Within HSE06, a near-interface Ge vacancy in SiO2/Si0.5Ge0.5(001) (Si0.5Ge0.5 pseudomorphic to Si) (in the Si0.5Ge0.5, 6.2 Å away from interface 2, site bonded to 2 germanium and 2 silicon atoms) (remark: one site in one model; one charge is only metastable; a nearby site is lower; a lower state of another sort isn't counted; not converged with the cell's size; this method missed its lab check) is found to have a trap energy E_T − E_V for the -2/-3 transition, with respect to the Si0.5Ge0.5 valence band of 1.25 eV, a trap depth below the Si0.5Ge0.5 conduction band edge, -2/-3 transition of -0.52 eV, an E(-2/-3) − E_V, with E_V of amorphous SiO2 of 5.95 eV and a (-2/-3) charge transition level below the CBM of amorphous SiO2 of 1.53 eV.

a Si vacancy with added 3 H near the interface of pseudomorphic Si0.5Ge0.5 on Si(001) (3.4 Å into the Si from interface 1) was studied in r²SCAN (remark: one site in one model; the same calculation in HSE06 missed its lab check), where its trap energy E_T − E_V for the 0/-1 transition, with respect to the Si0.5Ge0.5 valence band equals 0.24 eV.